{"formula": "Zn2MnGa2N5", "sg": "P1, triclinic", "xc": "r²SCAN+rVV10", "volume [Å³/atom]": 11.2}
{"formula": "Sr2Nb5O10", "sg": "Amm2, orthorhombic", "xc": "DFT (r2SCAN)", "volume [Å³/atom]": 13.8}